Calculated properties

We ran r²SCAN on B on Ga's site next to Cu on Ga's site in zinc-blende GaAs in F-43m (charge 0) (remark: such values missed their lab check, which had only other elements; the ground state's spin is unsure; one k-point can split like atoms by about 0.3 eV) and found that its ΔEB(Ga 2p) relative to the perfect crystal (initial state, mean of 2 atoms 5.3 Å from the defect centre) is -0.15 eV and its initial-state shift in Ga 2p core-electron binding energy (ΔCEBE) from its perfect-crystal value, for a single atom 5.9 Å from the defect center is -0.01 eV.